According to PBEsol, a (100)-oriented CaYIr2Ga surface [#44] (thickness t = 10.1 Å) has a work function of 3.46 eV.
According to PBEsol, a (010)-oriented Sr2Ag2Ga surface [#15] (thickness t = 12.1 Å) has a work function of 2.92 eV.
According to HSE06, a film, in (101) orientation, of Fe6Co2N (slab thickness of about 8 Å, surface indexed in the ordered cell) has a work function of 4.68 eV.
According to HSE06, a (110)-oriented Sc3RhGa2 surface [#123] (thickness t = 4.6 Å) has a work function of 3.86 eV.
At the optB88-vdW level, a (10-10)-oriented PdRhSe3 surface [#148] (thickness t = 7.3 Å) shows a work function of 5.18 eV.
At the HSE12s level, a (0001)-oriented Y2Pd6B surface [#166] (thickness t = 18.5 Å) shows a work function of 4.27 eV.
At the PBEsol level, a (10-10)-oriented Ta4Nb5 surface [#164] (thickness t = 16.1 Å) shows a work function of 3.95 eV.
According to HSE06, a (001)-oriented V4SbSe8 surface [#216] (thickness t = 5.1 Å) has a work function of 5.42 eV.
According to HSE06, the (110) surface of Pd2Au2Cu [C2/m] (3.5 Å film) has a work function of 4.40 eV.
According to HSE06, a (110)-oriented ZrTiPdIn surface [#99] (thickness t = 8.5 Å) has a work function of 3.99 eV.
According to PBEsol, a (110)-oriented Pd5Ag3 surface [#69] (thickness t = 9.1 Å) has a work function of 5.14 eV.
According to rVV10, a neutral vacancy on the Te sublattice (V_Te) (site 1 of 3) in a sheet of PtPdTe3Se (cell size N_atoms = 24) (remark: doubtful) has a work function of 5.47 eV.
According to HSE06, a (101)-oriented Mg5PdAg4 surface [#123] (thickness t = 12.7 Å) has a work function of 3.67 eV.
At the vdW-DF2 level, a 2D form of Ni2BiS [#51] (2 ML) shows a work function of 4.47 eV.
At the PBEsol level, a (001)-oriented Nb8Pd surface [#69] (thickness t = 20.6 Å) shows a work function of 4.65 eV.
At the HSE06 level, a (010)-oriented Au4CuGa surface [#65] (thickness t = 10.9 Å) shows a work function of 4.91 eV.
According to PBEsol, a (010)-oriented Hf3ZrC2N2 surface [#12] (thickness t = 6.5 Å) has a work function of 3.44 eV.
At the BEEF-vdW level, a (110)-oriented Sc3NiZn2 surface [#123] (thickness t = 4.6 Å) shows a work function of 3.69 eV.
According to PBEsol, a (100)-oriented VAu3 surface [#129] (thickness t = 7.8 Å) has a work function of 4.78 eV.
According to r²SCAN, the (100) surface of LaSc2Ga2 [I4/mmm] (4.4 Å film) has a work function of 2.77 eV.
At the r2SCAN+SOC level, a (10-11)-oriented AlB2-type ZrB2 surface (thickness t = 12.9 Å) shows a work function of 4.10 eV. Experiment gives ZrB2 (P6/mmm) a work function of 3.74 eV (298 K).
According to PBEsol, a (10-10)-oriented CaCuSn surface [#189] (thickness t = 19.1 Å) has a work function of 3.07 eV.
According to r²SCAN, a (010)-oriented Ni2CuAl4 surface [#38] (thickness t = 5.5 Å) (remark: doubtful: the cells may differ in a second way, such as a distortion that only some of them made, so their differences needn't come from the stated change) has a work function of 4.19 eV.
At the r2SCAN+rVV10 level, a (110)-oriented CoCu3Al4 surface [#123] (thickness t = 10.3 Å) shows a work function of 4.71 eV.
According to r²SCAN, the (100) surface of CeTiGe [I4/mmm] (4.0 Å film) (remark: doubtful) has a work function of 3.00 eV.
At the HSE06 level, a (101)-oriented NbIr surface [#123] (thickness t = 9.1 Å) (remark: doubtful: the cells may differ in a second way, such as a distortion that only some of them made, so their differences needn't come from the stated change) shows a work function of 4.61 eV.
According to HSE06, a (101) film of Nb4CrSi3 (about 9 Å thick, with V for the outermost Nb) has a work function of 4.42 eV.
At the LDA level, the (100) surface of ScRhAu2 [I4/mmm] (9.7 Å film) shows a work function of 4.72 eV.
At the rev-vdW-DF2 level, the (001) surface of YWN2 [Pnma] (15.6 Å film) shows a work function of 4.56 eV.
According to HSE06, a film, in (11-20) orientation, of YScAu2Ga2 (thickness t ≈ 9 Å) has a work function of 4.29 eV.
According to PBEsol, the (11-20) surface of BaNiCu2 [R-3m] (8.3 Å film) has a work function of 3.08 eV.
According to AM05, the (10-10) surface of Ti3Ru2Sn3 [P-62m] (12.6 Å film) has a work function of 3.75 eV.